Relaxed structures from a DFT study of interstitial La at the 90° Shockley partial in Si (Fd-3m)

They can include metastable forms and reference structures, such as a clean host or a free molecule. Learned potentials proposed many of the starting structures, and made any amorphous part.

The defect in the dipole's cell (LaSi576, charge +2, net moment 1 μB), relaxed in r2SCAN:
577
Lattice="18.8433 -18.9121 -0.0004 21.0148 18.9121 -0.0003 0 0 15.3992" pbc="T T T"
Si 16.468 -12.984 0.029
Si 23.098 -12.976 0.04
Si 18.682 -12.195 0.03
Si 25.27 -12.134 0.039
Si 11.926 -9.846 0.022
Si 7.472 -6.647 0.043
Si 9.703 -5.786 0.04
Si 30.68 5.879 0.002
Si 32.94 6.666 0.02
Si 26.244 9.066 -0.002
Si 28.482 9.869 0.024
Si 15.181 12.164 0.048
Si 21.765 12.202 0.023
Si 17.371 12.95 0.012
Si 23.976 12.998 0.037
Si 17.306 15.287 0.025
Si 21.037 -16.145 0.076
Si 16.598 -15.34 0.054
Si 9.696 -3.37 0.061
Si 5.081 -2.745 0.094
Si 38.09 -0.409 0.093
Si 35.89 0.405 0.056
Si 35.417 2.745 0.054
Si 8.647 2.902 0.126
Si 4.364 3.582 0.089
Si 23.889 15.357 0.07
Si 19.465 16.138 0.062
Si 31.931 -2.832 0.156
Si 4.761 -0.389 0.241
Si 2.513 0.409 0.156
Si 9.091 0.623 0.524
Si 32.445 -0.577 0.706
Si 11.356 0.632 1.424
Si 28.707 -0.546 1.738
Si 15.729 -0.397 1.696
Si 24.624 0.406 1.729
Si 26.407 -3.586 1.849
Si 13.142 -3.474 1.822
Si 19.88 -3.546 1.837
Si 15.44 -2.743 1.823
Si 22.113 -2.74 1.835
Si 34.72 -0.611 1.789
Si 22.371 -0.389 1.771
Si 17.987 0.395 1.764
Si 18.266 2.743 1.825
Si 24.921 2.752 1.84
Si 11.771 2.914 1.786
Si 20.498 3.549 1.839
Si 27.21 3.501 1.845
Si 13.983 3.6 1.809
Si 15.307 -12.23 1.946
Si 15.285 -9.85 1.92
Si 21.948 -9.84 1.919
Si 28.519 -9.791 1.876
Si 17.519 -9.062 1.913
Si 10.806 -9.027 1.947
Si 24.143 -9.033 1.915
Si 30.734 -6.777 1.88
Si 17.548 -6.697 1.876
Si 24.154 -6.692 1.882
Si 13.08 -5.856 1.875
Si 19.78 -5.905 1.873
Si 26.358 -5.92 1.869
Si 28.618 -2.877 1.876
Si 31.385 2.659 1.886
Si 14.047 5.939 1.851
Si 20.617 5.907 1.874
Si 27.305 5.878 1.89
Si 29.562 6.649 1.947
Si 16.253 6.703 1.874
Si 22.848 6.702 1.884
Si 9.685 6.805 1.865
Si 16.281 9.046 1.916
Si 22.893 9.063 1.917
Si 11.899 9.817 1.874
Si 18.48 9.841 1.917
Si 25.122 9.852 1.928
Si 17.749 -16.147 1.973
Si 19.935 -15.342 1.996
Si 13.068 -13.042 1.952
Si 19.798 -12.988 1.959
Si 21.994 -12.192 1.959
Si 10.823 -6.621 1.952
Si 32.923 -6.015 1.996
Si 6.319 -5.882 1.974
Si 6.252 -3.51 2.009
Si 35.079 -2.911 1.978
Si 8.471 -2.647 2.022
Si 39.085 0.409 2.037
Si 5.448 2.772 2.027
Si 34.213 3.496 1.95
Si 7.573 3.667 2.038
Si 7.509 5.999 1.969
Si 29.595 9.049 1.952
Si 18.457 12.192 1.951
Si 25.109 12.221 1.959
Si 20.655 12.982 1.956
Si 20.571 15.333 1.982
Si 22.758 16.146 2.004
Si 32.899 -3.691 2.074
Si 1.463 -0.405 2.08
Si 30.795 0.318 2.121
Si 5.816 0.425 2.195
Si 8.093 -0.309 2.384
Si 12.369 -0.304 3.418
Si 14.659 0.406 3.596
La 33.097 1.292 3.634
Si 12.023 -2.646 3.739
Si 19.057 -0.403 3.697
Si 25.525 -0.403 3.716
Si 21.307 0.407 3.71
Si 27.727 0.355 3.653
Si 14.986 2.75 3.725
Si 10.772 3.764 3.736
Si 18.636 -9.84 3.843
Si 25.221 -9.824 3.845
Si 14.161 -9.056 3.839
Si 20.85 -9.052 3.839
Si 27.417 -9.051 3.804
Si 14.19 -6.673 3.803
Si 20.867 -6.696 3.804
Si 27.409 -6.733 3.795
Si 29.631 -6.065 3.799
Si 16.443 -5.907 3.796
Si 23.078 -5.898 3.802
Si 29.623 -3.762 3.796
Si 16.539 -3.543 3.755
Si 23.158 -3.546 3.771
Si 18.798 -2.755 3.76
Si 25.37 -2.759 3.767
Si 28.235 2.682 3.822
Si 21.576 2.757 3.764
Si 17.206 3.539 3.754
Si 23.83 3.553 3.773
Si 17.315 5.895 3.794
Si 23.949 5.914 3.807
Si 10.777 6.069 3.778
Si 12.994 6.747 3.779
Si 19.529 6.694 3.804
Si 26.2 6.689 3.821
Si 12.997 9.069 3.803
Si 19.57 9.051 3.839
Si 21.784 9.846 3.848
Si 21.027 -16.153 3.937
Si 16.702 -15.326 3.924
Si 16.465 -12.975 3.878
Si 23.087 -12.99 3.891
Si 18.684 -12.196 3.878
Si 25.258 -12.156 3.889
Si 11.921 -9.855 3.868
Si 7.474 -6.65 3.894
Si 9.704 -5.788 3.889
Si 9.698 -3.372 3.911
Si 5.079 -2.747 3.947
Si 38.016 -0.453 3.938
Si 35.765 0.315 3.922
Si 35.541 2.81 3.884
Si 4.355 3.571 3.943
Si 30.674 5.841 3.9
Si 32.928 6.65 3.874
Si 26.244 9.067 3.851
Si 15.199 9.825 3.851
Si 28.483 9.866 3.879
Si 15.177 12.156 3.91
Si 21.763 12.204 3.882
Si 17.357 12.969 3.889
Si 23.976 12.996 3.889
Si 17.291 15.317 3.941
Si 23.887 15.354 3.926
Si 19.468 16.111 3.922
Si 31.745 -2.866 3.972
Si 2.505 0.404 4.02
Si 8.649 2.902 3.975
Si 30.536 3.443 3.957
Si 4.758 -0.391 4.098
Si 30.978 -0.663 4.421
Si 9.096 0.624 4.373
Si 11.359 0.632 5.273
Si 28.829 -0.671 5.42
Si 15.731 -0.397 5.547
Si 17.989 0.393 5.618
Si 11.771 2.915 5.635
Si 28.517 -9.793 5.727
Si 30.729 -6.786 5.734
Si 17.546 -6.698 5.727
Si 24.135 -6.712 5.733
Si 26.338 -5.957 5.719
Si 13.081 -5.857 5.724
Si 19.778 -5.908 5.727
Si 26.361 -3.63 5.697
Si 13.144 -3.475 5.672
Si 19.873 -3.55 5.694
Si 28.566 -2.966 5.698
Si 15.441 -2.743 5.674
Si 22.103 -2.745 5.697
Si 22.317 -0.392 5.665
Si 24.54 0.419 5.656
Si 18.266 2.742 5.676
Si 24.889 2.76 5.717
Si 20.499 3.548 5.693
Si 27.17 3.523 5.742
Si 13.983 3.601 5.657
Si 14.046 5.939 5.7
Si 20.617 5.906 5.726
Si 16.252 6.7 5.725
Si 22.848 6.701 5.737
Si 9.686 6.804 5.716
Si 11.901 9.81 5.73
Si 13.084 -13.022 5.795
Si 19.789 -12.995 5.813
Si 15.318 -12.218 5.801
Si 21.985 -12.202 5.81
Si 21.937 -9.851 5.77
Si 15.286 -9.844 5.768
Si 17.52 -9.061 5.763
Si 24.131 -9.05 5.766
Si 10.807 -9.03 5.797
Si 10.825 -6.623 5.801
Si 32.903 -5.966 5.819
Si 6.321 -5.883 5.824
Si 34.989 -2.783 5.845
Si 34.204 3.509 5.829
Si 27.298 5.893 5.756
Si 7.509 5.997 5.82
Si 29.561 6.652 5.821
Si 16.279 9.042 5.769
Si 22.894 9.062 5.769
Si 29.596 9.051 5.81
Si 18.477 9.841 5.769
Si 25.123 9.852 5.78
Si 18.452 12.192 5.81
Si 25.111 12.221 5.81
Si 20.648 12.99 5.811
Si 17.745 -16.152 5.875
Si 19.931 -15.348 5.864
Si 32.837 -3.622 5.89
Si 6.255 -3.512 5.858
Si 8.473 -2.647 5.87
Si 1.414 -0.408 5.92
Si 34.59 -0.441 5.946
Si 39.007 0.398 5.9
Si 31.88 2.718 5.932
Si 5.449 2.771 5.879
Si 7.574 3.667 5.888
Si 20.563 15.344 5.858
Si 22.753 16.147 5.857
Si 5.826 0.426 6.042
Si 8.1 -0.309 6.232
Si 32.183 0.274 6.269
Si 12.369 -0.303 7.268
Si 27.956 0.32 7.398
Si 14.658 0.407 7.447
Si 25.677 -0.405 7.514
Si 27.414 -6.732 7.647
Si 16.444 -5.906 7.648
Si 29.629 -3.754 7.635
Si 16.537 -3.543 7.608
Si 23.171 -3.539 7.626
Si 18.794 -2.756 7.617
Si 25.39 -2.753 7.617
Si 12.024 -2.646 7.588
Si 19.038 -0.403 7.565
Si 21.278 0.409 7.591
Si 28.334 2.665 7.621
Si 14.983 2.752 7.575
Si 21.566 2.759 7.625
Si 17.202 3.538 7.603
Si 23.817 3.561 7.644
Si 10.774 3.764 7.586
Si 17.313 5.893 7.644
Si 10.777 6.069 7.63
Si 12.995 6.745 7.631
Si 16.456 -12.99 7.733
Si 23.087 -12.989 7.742
Si 18.673 -12.203 7.73
Si 25.258 -12.155 7.739
Si 11.926 -9.854 7.717
Si 18.633 -9.844 7.694
Si 25.222 -9.823 7.696
Si 14.165 -9.053 7.691
Si 20.848 -9.052 7.691
Si 27.42 -9.05 7.657
Si 14.191 -6.671 7.654
Si 20.871 -6.695 7.657
Si 7.475 -6.648 7.746
Si 29.636 -6.057 7.652
Si 23.084 -5.894 7.656
Si 9.706 -5.788 7.739
Si 30.7 5.819 7.747
Si 23.946 5.92 7.665
Si 19.527 6.694 7.653
Si 26.197 6.698 7.682
Si 32.945 6.654 7.732
Si 19.57 9.05 7.687
Si 12.998 9.065 7.657
Si 26.244 9.073 7.706
Si 15.191 9.845 7.69
Si 21.782 9.847 7.696
Si 28.484 9.869 7.733
Si 15.161 12.183 7.738
Si 21.764 12.205 7.729
Si 17.341 12.996 7.728
Si 23.975 13 7.736
Si 21.034 -16.15 7.793
Si 16.565 -15.349 7.765
Si 9.7 -3.372 7.759
Si 31.761 -2.885 7.847
Si 5.082 -2.744 7.792
Si 37.935 -0.407 7.826
Si 2.499 0.405 7.846
Si 35.364 2.75 7.776
Si 8.65 2.902 7.825
Si 30.665 3.403 7.829
Si 4.361 3.573 7.796
Si 17.248 15.349 7.772
Si 23.89 15.358 7.774
Si 19.427 16.152 7.772
Si 4.754 -0.39 7.932
Si 35.662 0.396 7.855
Si 9.099 0.625 8.222
Si 31.282 -0.625 8.326
Si 11.36 0.633 9.123
Si 29.018 -0.618 9.222
Si 15.721 -0.397 9.402
Si 26.416 -3.59 9.544
Si 13.141 -3.475 9.523
Si 19.885 -3.544 9.546
Si 28.633 -2.906 9.541
Si 15.437 -2.743 9.525
Si 22.119 -2.738 9.549
Si 22.384 -0.389 9.495
Si 17.974 0.395 9.479
Si 24.644 0.406 9.464
Si 18.255 2.743 9.528
Si 24.94 2.752 9.547
Si 11.772 2.916 9.486
Si 13.983 3.604 9.51
Si 20.484 3.551 9.545
Si 15.293 -9.837 9.621
Si 21.946 -9.841 9.62
Si 28.519 -9.792 9.579
Si 17.524 -9.054 9.615
Si 10.811 -9.029 9.647
Si 24.142 -9.036 9.617
Si 30.736 -6.781 9.587
Si 17.553 -6.692 9.579
Si 24.157 -6.693 9.584
Si 13.081 -5.856 9.575
Si 19.785 -5.902 9.578
Si 26.364 -5.927 9.57
Si 27.241 3.497 9.561
Si 14.045 5.944 9.554
Si 20.613 5.907 9.575
Si 27.32 5.875 9.593
Si 16.25 6.708 9.57
Si 22.841 6.708 9.588
Si 9.687 6.805 9.568
Si 16.276 9.052 9.607
Si 22.891 9.068 9.618
Si 11.902 9.815 9.582
Si 18.475 9.848 9.611
Si 25.119 9.86 9.63
Si 18.45 12.201 9.642
Si 17.708 -16.141 9.695
Si 19.905 -15.343 9.699
Si 13.092 -13.011 9.663
Si 19.793 -12.989 9.66
Si 15.321 -12.207 9.653
Si 21.989 -12.194 9.659
Si 10.826 -6.623 9.651
Si 32.915 -5.975 9.677
Si 6.318 -5.875 9.67
Si 6.255 -3.506 9.705
Si 34.997 -2.768 9.707
Si 8.475 -2.646 9.719
Si 39.056 0.414 9.72
Si 31.962 2.658 9.744
Si 5.454 2.772 9.729
Si 34.182 3.532 9.69
Si 7.577 3.668 9.739
Si 7.51 5.999 9.671
Si 29.581 6.638 9.666
Si 29.603 9.043 9.655
Si 25.109 12.227 9.658
Si 20.647 12.997 9.652
Si 20.556 15.352 9.685
Si 22.749 16.152 9.697
Si 32.86 -3.642 9.757
Si 1.441 -0.4 9.757
Si 34.629 -0.422 9.824
Si 5.822 0.425 9.883
Si 8.097 -0.308 10.077
Si 32.358 0.327 10.148
Si 12.363 -0.304 11.12
Si 28.051 0.327 11.227
Si 14.65 0.407 11.299
Si 12.021 -2.646 11.438
Si 19.061 -0.402 11.404
Si 25.75 -0.395 11.354
Si 21.315 0.407 11.42
Si 14.981 2.751 11.427
Si 10.775 3.766 11.437
Si 18.642 -9.835 11.544
Si 25.229 -9.815 11.546
Si 14.167 -9.047 11.542
Si 20.857 -9.043 11.541
Si 27.426 -9.038 11.507
Si 14.193 -6.667 11.505
Si 20.884 -6.686 11.507
Si 27.43 -6.717 11.498
Si 29.649 -6.035 11.504
Si 16.446 -5.902 11.497
Si 23.099 -5.882 11.505
Si 29.66 -3.728 11.49
Si 16.54 -3.54 11.457
Si 23.199 -3.527 11.474
Si 18.798 -2.752 11.464
Si 25.425 -2.736 11.465
Si 28.38 2.672 11.47
Si 21.573 2.759 11.459
Si 17.199 3.543 11.454
Si 23.824 3.554 11.462
Si 17.31 5.9 11.492
Si 23.949 5.916 11.503
Si 10.778 6.072 11.482
Si 19.526 6.696 11.5
Si 26.2 6.692 11.513
Si 12.993 6.755 11.485
Si 19.57 9.05 11.529
Si 12.997 9.078 11.513
Si 26.245 9.07 11.546
Si 15.199 9.835 11.54
Si 21.781 9.85 11.544
Si 21.025 -16.147 11.628
Si 16.576 -15.336 11.615
Si 16.469 -12.979 11.581
Si 23.09 -12.984 11.59
Si 18.682 -12.193 11.579
Si 25.261 -12.148 11.589
Si 11.928 -9.845 11.572
Si 7.472 -6.64 11.588
Si 9.705 -5.787 11.587
Si 9.698 -3.371 11.61
Si 5.08 -2.743 11.64
Si 35.807 0.426 11.636
Si 35.38 2.769 11.615
Si 30.725 3.386 11.627
Si 4.355 3.576 11.638
Si 30.715 5.807 11.597
Si 32.948 6.669 11.585
Si 28.48 9.88 11.568
Si 15.181 12.167 11.586
Si 21.762 12.208 11.572
Si 17.358 12.986 11.572
Si 23.974 13.002 11.585
Si 17.281 15.336 11.605
Si 23.887 15.359 11.617
Si 19.451 16.154 11.612
Si 31.796 -2.876 11.712
Si 38.03 -0.396 11.65
Si 2.516 0.41 11.689
Si 8.652 2.904 11.676
Si 4.763 -0.388 11.781
Si 9.091 0.625 12.072
Si 31.396 -0.604 12.208
Si 11.354 0.632 12.974
Si 29.111 -0.587 13.08
Si 15.726 -0.396 13.246
Si 22.401 -0.388 13.336
Si 17.983 0.397 13.315
Si 24.666 0.405 13.295
Si 11.771 2.913 13.337
Si 28.524 -9.78 13.43
Si 17.556 -6.688 13.427
Si 24.171 -6.682 13.435
Si 30.743 -6.747 13.448
Si 13.081 -5.854 13.425
Si 19.788 -5.898 13.425
Si 26.38 -5.908 13.42
Si 26.447 -3.571 13.397
Si 13.142 -3.474 13.372
Si 19.89 -3.54 13.39
Si 28.665 -2.862 13.39
Si 15.438 -2.742 13.373
Si 22.126 -2.735 13.39
Si 18.264 2.746 13.374
Si 24.916 2.755 13.375
Si 27.193 3.505 13.361
Si 13.981 3.6 13.359
Si 20.497 3.552 13.388
Si 14.046 5.939 13.401
Si 20.616 5.909 13.422
Si 27.309 5.882 13.43
Si 16.25 6.705 13.423
Si 22.847 6.703 13.431
Si 9.689 6.813 13.418
Si 11.902 9.84 13.439
Si 17.73 -16.14 13.535
Si 19.92 -15.338 13.546
Si 13.109 -13.001 13.508
Si 19.798 -12.984 13.51
Si 15.332 -12.197 13.5
Si 21.995 -12.187 13.509
Si 15.298 -9.83 13.47
Si 21.953 -9.834 13.47
Si 10.808 -9.022 13.496
Si 17.529 -9.049 13.463
Si 24.15 -9.025 13.466
Si 10.825 -6.618 13.502
Si 32.94 -5.989 13.523
Si 6.319 -5.88 13.521
Si 35.047 -2.774 13.531
Si 34.207 3.545 13.543
Si 7.512 6.004 13.52
Si 29.56 6.678 13.475
Si 16.279 9.048 13.461
Si 22.893 9.064 13.463
Si 29.593 9.068 13.489
Si 18.482 9.833 13.458
Si 25.122 9.854 13.476
Si 18.463 12.179 13.482
Si 25.109 12.223 13.506
Si 20.654 12.992 13.502
Si 20.568 15.346 13.529
Si 22.758 16.151 13.547
Si 32.916 -3.662 13.594
Si 6.252 -3.509 13.555
Si 8.471 -2.647 13.569
Si 1.472 -0.398 13.607
Si 34.821 -0.403 13.563
Si 39.104 0.419 13.565
Si 31.992 2.679 13.581
Si 5.451 2.775 13.573
Si 7.575 3.672 13.587
Si 5.818 0.427 13.738
Si 8.093 -0.309 13.93
Si 32.62 0.384 13.929
Si 12.366 -0.303 14.969
Si 28.067 0.337 15.071
Si 14.656 0.407 15.146
Si 19.056 -0.401 15.244
Si 25.754 -0.397 15.199
Si 16.445 -5.903 15.345
Si 16.539 -3.54 15.304
Si 23.192 -3.528 15.318
Si 18.798 -2.752 15.308
Si 25.417 -2.738 15.308
Si 12.021 -2.646 15.288
Si 21.305 0.409 15.252
Si 28.287 2.697 15.275
Si 14.985 2.751 15.275
Si 21.578 2.759 15.31
Si 17.205 3.54 15.302
Si 30.551 3.499 15.301
Si 23.834 3.553 15.313
Si 10.771 3.763 15.286
Si 17.314 5.897 15.342
Si 10.777 6.068 15.329
Si 12.994 6.746 15.33
Si 18.64 -9.837 15.393
Si 25.244 -9.795 15.395
Si 14.166 -9.049 15.391
Si 20.855 -9.044 15.389
Si 27.445 -9.004 15.356
Si 14.193 -6.668 15.355
Si 20.88 -6.687 15.354
Si 27.463 -6.67 15.35
Si 23.095 -5.883 15.351
Si 29.685 -5.931 15.363
Si 29.722 -3.583 15.362
Si 23.95 5.915 15.353
Si 19.529 6.696 15.352
Si 26.201 6.687 15.363
Si 13 9.067 15.354
Si 19.571 9.051 15.385
Si 15.199 9.831 15.396
Si 21.785 9.845 15.393
